| formula | space group | system | method | remark | result |
|---|---|---|---|---|---|
| rhombohedral Li2MnO8V3 | R3m | at a pressure of 4 GPa | PW91 | - | hole conductivity effective mass (directional harmonic mean) 2.178 m0; maximum local spin moment 4.212 μ_B |
| HfS2Se6Sn3 | - | two-dimensional structure, in-plane strain: -1.5%, biaxial | PBE | doubtful: the gap is so narrow that the bands may be inverted | hole conductivity effective mass (directional harmonic mean) 0.391 m0 |
| InGa2AlO6 | R3 | -3% uniaxial strain along [1-100] | PBEsol | doubtful | hole conductivity effective mass (directional harmonic mean) 1.364 m0 |
| orthorhombic MoO12W3 | Pmm2 | under biaxial strain of +2.25% in the (001) plane, other dimensions fixed | PBE | doubtful | hole conductivity effective mass (directional harmonic mean) 1.789 m0 |
| HfZr2TiO8 | Pm | +1.2% uniaxial strain along [100] | PBEsol | - | hole conductivity effective mass (directional harmonic mean) 2.708 m0; E_strained − E_unstrained 0.503 meV/atom; σ_uniaxial (tensile > 0) 0.738 GPa |
| tetragonal Cd7S5Se2 | I-4m2 | - | LDA | - | hole conductivity effective mass (directional harmonic mean) 0.201 m0 |
| orthorhombic OsSe2 | Pnnm | at the lattice parameters of FeSe2 | PBEsol | - | hole conductivity effective mass (directional harmonic mean) 0.479 m0 |
| rhombohedral Bi2KLiO6 | R3 | at the lattice parameters of KLiNb2O6 | PBE | doubtful | hole conductivity effective mass (directional harmonic mean) 2.432 m0 |
| ZnSnO2 | P21/m | - | PBE+D3(BJ) | - | hole conductivity effective mass (directional harmonic mean) 1.428 m0 |
| trigonal GeO4Si | P312 | - | r2SCAN | - | hole conductivity effective mass (directional harmonic mean) 2.117 m0 |
| rhombohedral GaIn3O6 | R3 | under biaxial strain of +1% in the (0001) plane | r2SCAN | doubtful | hole conductivity effective mass (directional harmonic mean) 2.872 m0 |
| cubic ZrO2 | Fm-3m | at 1.5 GPa | PBEsol | - | hole conductivity effective mass (directional harmonic mean) 0.696 m0 |
| monoclinic Ba2Bi2O5 | P2_1/c | - | WC | doubtful | hole conductivity effective mass (directional harmonic mean) 1.233 m0 |
| ZnAl2Se4 | I-4 | -2% uniaxial strain along [001] | PBE | - | hole conductivity effective mass (directional harmonic mean) 0.430 m0; E_strained − E_unstrained 1.208 meV/atom; σ_uniaxial (tensile > 0) -0.760 GPa |
| monoclinic As4CaCd4Sr | C2/m | - | BLYP | doubtful: the gap is so narrow that the bands may be inverted | hole conductivity effective mass (directional harmonic mean) 0.068 m0 |
| monoclinic Al2AsGa2Sb3 | Pm | - | r2SCAN | - | hole conductivity effective mass (directional harmonic mean) 0.137 m0 |